* yttrium oxyselenide (Y2O2Se) (No. 139): r2SCAN meta-GGA calculated band gap 2.6 eV